Simulation summary

GGA-PBEsol predicts that ZrLiNO in Pmmn has a mass per unit volume of 4.941 g cm⁻³, an average nearest-neighbour interatomic distance of 2.142 angstrom, an a-axis lattice constant of 3.200 angstrom, a b-axis lattice constant of 4.302 angstrom, a lattice constant c of 6.258 angstrom and a mean distance between the zirconium site and the 6 closest atoms of 2.167 angstrom. r2SCAN+D3(BJ) predicts that Sn2ZrS6 in R-3 has a mass per unit volume of 4.136 g cm⁻³, an average nearest-neighbour interatomic distance of 2.568 angstrom, an a-axis lattice constant of 6.368 angstrom, a lattice constant c of 17.87 angstrom and a mean distance between the sulfur site and the 3 closest atoms of 2.575 angstrom. r2SCAN meta-GGA predicts that Cu2Hf2Si2AsP in P4mm has a mass per unit volume of 8.718 g cm⁻³, an average nearest-neighbour interatomic distance of 2.527 angstrom, an a-axis lattice constant of 3.586 angstrom, a lattice constant c of 9.569 angstrom and a first-shell ⟨d⟩ at the Hf site of 2.821 angstrom. r2SCAN meta-GGA gives Cd2Fe3Si in R-3m a mass per unit volume of 7.908 g cm⁻³, an average nearest-neighbour interatomic distance of 2.549 angstrom, an a-axis lattice constant of 5.181 angstrom, a lattice constant c of 11.39 angstrom and a mean distance between the iron site and the 12 closest atoms of 2.719 angstrom. r2SCAN meta-GGA predicts that AuRaTeF in P4/nmm has a mass per unit volume of 9.158 g cm⁻³, an average nearest-neighbour interatomic distance of 2.816 angstrom, an a-axis lattice constant of 4.692 angstrom, a lattice constant c of 9.383 angstrom and a mean distance between the tellurium site and the 4 closest atoms of 2.873 angstrom. r2SCAN meta-GGA gives AgAl in Pmmn a mass per unit volume of 6.846 g cm⁻³, an average nearest-neighbour interatomic distance of 2.700 angstrom, an a-axis lattice constant of 3.042 angstrom, a b-axis lattice constant of 3.924 angstrom, a lattice constant c of 5.479 angstrom and a mean distance between the silver site and the 11 closest atoms of 2.846 angstrom. r2SCAN meta-GGA gives WNb2AlC2 in P3m1 a mass per unit volume of 8.901 g cm⁻³, an average nearest-neighbour interatomic distance of 2.281 angstrom, an a-axis lattice constant of 3.083 angstrom, a lattice constant c of 19.07 angstrom and a first-shell ⟨d⟩ at the W site of 2.161 angstrom. r2SCAN meta-GGA predicts that MgScHf2N in P4/mmm has a mass per unit volume of 8.229 g cm⁻³, an average nearest-neighbour interatomic distance of 2.412 angstrom, an a-axis lattice constant of 4.446 angstrom, a lattice constant c of 4.494 angstrom and a mean distance between the hafnium site and the 2 closest atoms of 2.223 angstrom. r2SCAN meta-GGA gives Al5Ir4Ta in P4/mmm a mass per unit volume of 12.84 g cm⁻³, an average nearest-neighbour interatomic distance of 2.609 angstrom, an a-axis lattice constant of 2.960 angstrom, a lattice constant c of 16.01 angstrom and a mean distance between the tantalum site and the 12 closest atoms of 2.885 angstrom. r2SCAN meta-GGA predicts that InLiNa2Br2Cl4 in P1 has a mass per unit volume of 2.937 g cm⁻³, an average nearest-neighbour interatomic distance of 2.596 angstrom, an a-axis lattice constant of 6.714 angstrom, a b-axis lattice constant of 6.732 angstrom, a lattice constant c of 7.680 angstrom and an average distance from Br to its 4 nearest neighbors of 2.877 angstrom. r2SCAN meta-GGA gives CaScPt2Ga2 in P-3m1 a mass per unit volume of 8.802 g cm⁻³, an average nearest-neighbour interatomic distance of 2.706 angstrom, an a-axis lattice constant of 4.372 angstrom, a lattice constant c of 7.006 angstrom and a mean distance between the calcium site and the 14 closest atoms of 3.293 angstrom. r2SCAN meta-GGA predicts that ZrPt6Si4 in P-6m2 has a mass per unit volume of 13.58 g cm⁻³, an average nearest-neighbour interatomic distance of 2.447 angstrom, an a-axis lattice constant of 7.174 angstrom, a lattice constant c of 3.770 angstrom and a first-shell ⟨d⟩ at the Pt site of 2.671 angstrom.